{"formula": "a-SiO2 with a surface OH coverage of 4.1 per nm²", "case": "reaction [C6H4N3]* + RuO4 → [C6H4N3]O2RuO2* at a full inhibitor layer of benzotriazole (bound by benzotriazole + OH* → C6H4N3* + H2O; 2.1 per nm²), less one molecule per cell,, supercell area 1.45 nm², p_gas = 10 Pa", "xc": "transition-state theory on r2SCAN+rVV10", "remark": "not checked against measurements; a higher saddle may lie on the way; an unconfirmed saddle; one patch of a glass that a learned potential made; the reference layer relaxed to a lower form; the slab has a lower form; with estimated vibrations", "Arrhenius activation energy of the reaction from the adsorbed state at 250 °C [eV]": 0.77, "log10 of the attempt frequency for reaction from the adsorbed state in s⁻¹ at 250 °C": 12.0, "log10 of the forward rate constant from the adsorbed state (s⁻¹) at 250 °C": 4.6, "log10 of the back-reaction rate constant in s⁻¹ at 250 °C": 1.7, "log10 of the gross forward rate per site in s⁻¹ at 250 °C, not corrected for the reverse reaction": -2.9}